DFT results

Crystal & Symmetry & Case & Functional & Remark & ΔE$_{sub}$ [eV] \\
\hline
alpha-Sn & - & point defect Cu$_{Sn}$, 1 in 32 & r²SCAN+rVV10 & doubtful & 1.47 \\
HfW2 & P63/mmc & Re substituting for W (6-fold site), 1 in 24 & HSE06 & - & -0.80 \\
Ge$_{3}$N$_{4}$ & I4$_{1}$/amd, #141 & point defect Zn$_{Ge}$ (4-fold site), 1 in 12 & BLYP & doubtful: it includes the strain energy of another functional's geometry & 1.66 \\
BaMoO4 & C2/c & Si substituting for Mo, 1 in 4 & HSE06 & doubtful: it includes the strain energy of another functional's geometry & 2.84 \\
CuAlTe2 & I-42d & Mo substituting for Cu, 1 in 8 & PBEsol & doubtful: a missing or small moment may come from starting with too little spin, or none & 3.74 \\
AlGaSc & P-6m2, #187 & point defect Hf$_{Sc}$, 1 in 12 & r²SCAN & doubtful & 0.53 \\
SnGa$_{5}$Ba$_{5}$ & P-6m2, #187 & point defect As$_{Sn}$, 1 in 4 & optPBE-vdW & - & -0.72 \\
Hf$_{2}$CsBr$_{9}$ & P2/c, #13 & point defect S$_{Br}$ (site 2 of 5), 1 in 36 & r²SCAN+D3(BJ) & doubtful: it includes the strain energy of another functional's geometry & 2.62 \\
Sc$_{5}$S$_{6}$ & C2/m, #12 & point defect Y$_{Sc}$ (site 3 of 3), 1 in 15 & PET-OMAD-S (machine-learned potential) & - & -0.12 \\
Zn3Se2Te & Imm2 & I substituting for Se, 1 in 10 & MS1 & doubtful: it includes the strain energy of another functional's geometry & 2.11 \\
Ta & P6$_{3}$/mmc, #194 & point defect Zr$_{Ta}$ (16-fold site), 1 in 36 & HSE06 & - & 0.27 \\
IrKS$_{2}$ & R3m, #160 & point defect As$_{S}$ (site 1 of 2), 1 in 14 & SG4 & - & 1.44 \\
Pt$_{2}$Co$_{7}$TaTi$_{2}$ & P2/m, #10 & point defect Rh$_{Co}$ (next to 8 Co, 2 Ta and 2 Ti), 1 in 14 & HSE06 & doubtful: it includes the strain energy of another functional's geometry & -1.31 \\
InSiTe$_{3}$ & P-31m, #162 & point defect Sn$_{In}$, 1 in 6 & PET-MAD-S 1.6+D3(BJ) (machine-learned potential) & - & 0.52 \\
Mg3Au & P31m & Ni substituting for Au, 1 in 18 & PET-OMat-S (machine-learned potential) & - & 1.25 \\
antiferrodistortive TiSrO$_{3}$ & - & point defect Zn$_{Ti}$, 1 in 8 & PBEsol & doubtful & 8.78 \\